Simulation summary

PET-MAD, by classical dynamics predicts that Cs₄Cu₂PdS₆ (cesium copper palladium sulfide) in C2/m, no. 12 (temperature: 800) has a mean linear thermal expansion from 300 K to 800 K in dynamics under a universal potential of 31.1 10⁻⁶/K. PET-MAD predicts that SrZnBiSb (strontium zinc bismuth antimonide) in I4/mmm, no. 139 (temperature: 800) has a mean linear thermal expansion from 300 K to 800 K in dynamics under a universal potential of 24.3 10⁻⁶/K and a largest less least expansion among the cell's axes, from 300 K to 800 K, in dynamics under a universal potential of 9.0 10⁻⁶/K.